First-principles data

monoclinic W2Nb2V3CrC6 (Pm) by HSE06 (remark: doubtful: the cells may be in different spin or electronic states, so their differences needn't come from the stated change) -> energy of mixing from WNbV2C3 and WNbCr2C3 in the R3m structure 18.62 meV/atom